Computed values

crystal, space group, functional, density of states N(E) averaged over approximately EF ± 0.2 eV [states/eV per atom]
Mg7In, "Fm-3m, no. 225", DFT (r2SCAN), 0.398
Ni2In-type Zr2Al, -, LAK, 0.839